Computed values

Compound  Symmetry  Case  Functional  Remark  Result
O vacancy near the interface in HfO<sub>2</sub>/SiO<sub>2</sub>/Si(001)  -  1.7 Å into the a-SiO<sub>2</sub> layer from interface 3, its second interface with HfO<sub>2</sub>, bonded to 2 Si  HSE  one site in one model; one charge is only metastable; this method missed its lab check; includes rebonding  mass-weighted displacement ΔQ between the charge states (+1/0) 10.7 amu^½ Å
ZB GaAs  -  Rh<sub>Ga</sub> defect, total magnetization (μB): 2 for q = 0, 3 for q = -1  HISS  the spin is unsure  mass-weighted displacement ΔQ between the charge states (0/-1) 2.46 amu^½ Å; largest displacement of an atom between the charge states (0/-1) 0.11 Å
interstitial H near the interface of SiO2 on Ge(001)  -  0.4 Å into the amorphous SiO2 from interface 2, bonded to 1 O at charge +1, bonded to 1 O at charge -1  HSE  one site in one model; one charge is only metastable; the H stays a proton, with its electrons on the stack's own atoms; this method missed its lab check; includes rebonding  mass-weighted displacement ΔQ between the charge states (+1/0) 7.5 amu^½ Å
cubic diamond (C)  -  S<sub>C</sub>–H<sub>i</sub> complex, total magnetization (μB): 0 for q = +1, 1 for q = 0  HSE  -  mass-weighted displacement ΔQ between the charge states (+1/0) 0.99 amu^½ Å; largest displacement of an atom between the charge states (+1/0) 0.12 Å
monoclinic HfO<sub>2</sub>  P2<sub>1</sub>/c, no. 14  Ti<sub>Hf</sub>–H<sub>i</sub> complex, total magnetic moment 1 μB for q = 0 and 0 μB for q = -1, metastable configuration at q = 0  DD-r²SCAN  one charge is never the lowest (negative U)  mass-weighted displacement ΔQ between the charge states (0/-1) 4.76 amu^½ Å; largest displacement of an atom between the charge states (0/-1) 1.11 Å
alpha-Al<sub>2</sub>O<sub>3</sub>  R-3c, no. 167  C<sub>O</sub> defect, total magnetic moment 0 μB for q = +6 and 1 μB for q = +5, metastable configuration at q = +5  DD-r²SCAN  it has rearranged away from the named sites; one charge is never the lowest (negative U); the same atoms are lower as another defect; an unsure charge correction  mass-weighted displacement ΔQ between the charge states (+6/+5) 2.96 amu^½ Å; largest displacement of an atom between the charge states (+6/+5) 0.42 Å
O-vacancy defect near the interface of an amorphous Y<sub>2</sub>O<sub>3</sub> film on amorphous SiO<sub>2</sub>  -  site in the amorphous SiO<sub>2</sub> film, 3.0 Å off interface 1, CN = 2 (Si)  HSE  one site in one model; a metastable level; a nearby site is lower; a lower state of another sort isn't counted; includes a wider rearrangement of the stack; not converged with the cell's size; this method missed its lab check; includes rebonding  mass-weighted displacement ΔQ between the charge states (+2/+1) 21.2 amu^½ Å
zinc-blende CdTe  F-43m, no. 216  Ni<sub>Cd</sub> defect, total magnetization (μB): 2 for q = 0, 1 for q = -1  HSE  -  mass-weighted displacement ΔQ between the charge states (0/-1) 3.55 amu^½ Å; largest displacement of an atom between the charge states (0/-1) 0.11 Å
4H-SiC  P63mc  C on Si's site next to a vacancy of Si, on the hexagonal site of Si and the quasi-cubic site of Si, net spin 3 μB at charge -1 and 2 μB at charge -2  DD-r²SCAN  the spin is unsure  mass-weighted displacement ΔQ between the charge states (-1/-2) 0.71 amu^½ Å; largest displacement of an atom between the charge states (-1/-2) 0.05 Å
diamond cubic Si  -  In<sub>Si</sub>–Te<sub>Si</sub> complex, total magnetization (μB): 0 for q = +1, 1 for q = 0  r²SCAN  depends on the cell's size  mass-weighted displacement ΔQ between the charge states (+1/0) 1.08 amu^½ Å; largest displacement of an atom between the charge states (+1/0) 0.06 Å
bixbyite Y<sub>2</sub>O<sub>3</sub>  -  Sb<sub>Y</sub> defect, Y site with O coordination number 6 and average bond distance 2.28 Å, supercell moment 0 μB for charge 0, 1 μB for charge -1, metastable atomic arrangement for charge 0  r²SCAN  one charge is never the lowest (negative U)  mass-weighted displacement ΔQ between the charge states (0/-1) 6.05 amu^½ Å; largest displacement of an atom between the charge states (0/-1) 0.62 Å
wurtzite GaN  -  Ca<sub>Ga</sub>–Mn<sub>Ga</sub> complex, total magnetization (μB): 3 for q = 0, 4 for q = -1  HISS  -  mass-weighted displacement ΔQ between the charge states (0/-1) 1.28 amu^½ Å; largest displacement of an atom between the charge states (0/-1) 0.15 Å